Simulation summary

When a cadmium dopant on an indium site (next to 4 Ga and 8 In) in In6GaBi (P4/mmm) (1 in 24) is calculated with DFT (LDA), the density of states within about 0.4 eV of the Fermi energy is 0.421 states/eV per atom.
When an iridium dopant on a ruthenium site in RuCoNi2Al4 (P4/mmm) (1 in 4) is calculated with DFT (LDA), the density of states within about 0.4 eV of the Fermi energy is 0.463 states/eV per atom, the net magnetic moment of the simulation cell (spin only) is 0.004 μB and the largest local magnetic moment (spin contribution) is 0.002 μB.
When GaAl6P3As4 (P-1) is calculated with HSEsol, the density of states within about 0.4 eV of the Fermi energy is 0.299 states/eV per atom.
When La2Ni4P3 (I-4m2) is calculated with DFT-PBEsol, the density of states within about 0.4 eV of the Fermi energy is 0.407 states/eV per atom.
We ran DFT-HSE06 on ZrTi2MoGe2 (P4mm) and found that its density of states within about 0.4 eV of the Fermi energy is 0.472 states/eV per atom.
We ran DFT-HSE06 on a chromium dopant on a molybdenum site in Zr3MoSi2 (Pmc21) (1 in 4) and found that its density of states within about 0.4 eV of the Fermi energy is 0.461 states/eV per atom, its DOS spin polarization near E_F is 0.45 %, its net magnetic moment of the simulation cell (spin only) is 0.114 μB and its largest local magnetic moment (spin contribution) is 3.419 μB.
When an antimony dopant on a platinum site in L10 FePt (P4/mmm) (1 in 16) is calculated with DFT-r2SCAN, the density of states within about 0.4 eV of the Fermi energy is 0.565 states/eV per atom, the DOS spin polarization near E_F is -54.63 %, the net magnetic moment of the simulation cell (spin only) is 54.81 μB and the largest local magnetic moment (spin contribution) is 3.243 μB.
We ran DFT-PBEsol on a neutral cobalt vacancy defect (next to 9 Co and 5 Fe) in FeCo3 (P4/nmm) (32-atom cell) and found that its density of states within about 0.4 eV of the Fermi energy is 1.047 states/eV per atom, its DOS spin polarization near E_F is -64.19 %, its net magnetic moment of the simulation cell (spin only) is 60.42 μB and its largest local magnetic moment (spin contribution) is 2.711 μB.
When Ga4AlBN4Bi2 (Cm) is calculated with HISS, the density of states within about 0.4 eV of the Fermi energy is 0.141 states/eV per atom.
We ran MS-PBEl on a neutral calcium vacancy defect (site 1 of 2) in Ca2HfZrSb4 (P2/m) (32-atom cell) and found that its density of states within about 0.4 eV of the Fermi energy is 0.285 states/eV per atom.
When a neutral arsenic vacancy defect (5-fold site) in Sr2Cu4GeAs3 (P-4m2) (30-atom cell) is calculated with N12, the density of states within about 0.4 eV of the Fermi energy is 0.352 states/eV per atom.
We ran DFT-HSE06 on a neutral molybdenum vacancy defect (next to 6 Mo and 2 W) in ordered W0.625Mo0.375 (Pmm2) (32-atom cell) and found that its density of states within about 0.4 eV of the Fermi energy is 0.406 states/eV per atom.
When an aluminum dopant on a gallium site in Sc4Ru2GaSn (R-3m) (1 in 4) is calculated with DFT-r2SCAN, the density of states within about 0.4 eV of the Fermi energy is 0.475 states/eV per atom.
When a tantalum dopant on a hafnium site in HfIrRhSn (I-4m2) (1 in 8) is calculated with HSEsol, the density of states within about 0.4 eV of the Fermi energy is 0.275 states/eV per atom.
When Mo2Ru3Si3Ge2 (P2/m) is calculated with DFT-r2SCAN, the density of states within about 0.4 eV of the Fermi energy is 0.593 states/eV per atom.
We ran DFT-r2SCAN on a cadmium dopant on a silver site (site 1 of 3) in Ag6Cu (I4/mmm) (1 in 30) and found that its density of states within about 0.4 eV of the Fermi energy is 0.264 states/eV per atom.
When a lithium dopant on a silver site in Ag4In (I4/m) (3.12% Li) is calculated with DFT-r2SCAN (remark: doubtful), the density of states within about 0.4 eV of the Fermi energy is 0.252 states/eV per atom.
We ran r2SCAN-L on a silver dopant on a ruthenium site in CrRuIr6 (P4/mmm) (1 in 4) and found that its density of states within about 0.4 eV of the Fermi energy is 0.915 states/eV per atom, its DOS spin polarization near E_F is 9.71 % and its largest local magnetic moment (spin contribution) is 2.119 μB.
When a neutral Rh-on-Co antisite in SrRhCoSi2 (I-4m2) (25-atom cell) is calculated with DFT (LDA), the density of states within about 0.4 eV of the Fermi energy is 0.438 states/eV per atom.
When Ti2N (P-3m1) is calculated with DFT-HSE06, the density of states within about 0.4 eV of the Fermi energy is 0.590 states/eV per atom.
We ran r2SCAN-L on a zinc dopant on a platinum site (next to 6 Pt and 6 Sc) in ScPt2 (Fddd) (1 in 16) and found that its density of states within about 0.4 eV of the Fermi energy is 0.279 states/eV per atom.
We ran DFT-r2SCAN on substitutional scandium in gray antimony (Sb) (6.25% Sc) and found that its density of states within about 0.4 eV of the Fermi energy is 0.172 states/eV per atom.
When a neutral niobium self-interstitial in Nb10Sn7 (P-31m) (34-atom cell) is calculated with DFT-PBEsol, the density of states within about 0.4 eV of the Fermi energy is 0.644 states/eV per atom.
We ran r2SCAN+D3(BJ)-ATM+SOC on a neutral In-on-Au antisite in AuInSb (F-43m) (48-atom cell) and found that its density of states within about 0.4 eV of the Fermi energy is 0.488 states/eV per atom.
We ran DFT-r2SCAN on a neutral nickel vacancy defect (site 2 of 2) in Ni2CuIn (I-4m2) (32-atom cell) and found that its density of states within about 0.4 eV of the Fermi energy is 0.690 states/eV per atom.
When an iridium dopant on a manganese site in L10 MnAl (1 in 16) is calculated with MS-PBEl, the density of states within about 0.4 eV of the Fermi energy is 0.525 states/eV per atom, the DOS spin polarization near E_F is -44.01 %, the net magnetic moment of the simulation cell (spin only) is 39.24 μB and the largest local magnetic moment (spin contribution) is 2.768 μB.
We ran r2SCAN+SOC on a neutral germanium-on-palladium antisite in HfPdGe (P63mc) (36-atom cell) and found that its density of states within about 0.4 eV of the Fermi energy is 0.295 states/eV per atom.
We ran HSE12s+SOC on Mo substituting for Nb (3-fold site) in NbN (P-62m) (1 in 18) and found that its density of states within about 0.4 eV of the Fermi energy is 0.157 states/eV per atom.
When Fe substituting for Hf in Hf2S (P63/mmc) (1 in 16) is calculated with DFT-r2SCAN, the density of states within about 0.4 eV of the Fermi energy is 0.438 states/eV per atom, the DOS spin polarization near E_F is -20.92 %, the net magnetic moment of the simulation cell (spin only) is 4.032 μB and the largest local magnetic moment (spin contribution) is 3.352 μB.
We ran r2SCAN+SOC on Ge substituting for As in Ti4AuAsN2 (P-6m2) (1 in 4) and found that its density of states within about 0.4 eV of the Fermi energy is 0.511 states/eV per atom.
When Zr substituting for Hf in HfNb3WC5 (R3m) (1 in 4) is calculated with r2SCAN-L (remark: doubtful: the cells may differ in a second way, such as a distortion that only some of them made, so their differences needn't come from the stated change), the density of states within about 0.4 eV of the Fermi energy is 0.340 states/eV per atom.
When a neutral barium vacancy defect in BaZrP2 (R-3m) (28-atom cell) is calculated with r2SCAN+SOC, the density of states within about 0.4 eV of the Fermi energy is 0.335 states/eV per atom.